DD-PBE0 on HSE06 geometries gives Li on Al's site next to Zn on Al's site in wurtzite AlN in P63mc (charge 0, spin 3/2, about Cs symmetry, nucleus: Al with 4 N at 1.86 to 1.89 Å, 3.82 Å from the atom with the most spin, mean of 2 alike) a quadrupole coupling eQVzz/h of ²⁷Al of 2.31 MHz and a net spin on the atom (in its Voronoi cell) of -0.001 electrons.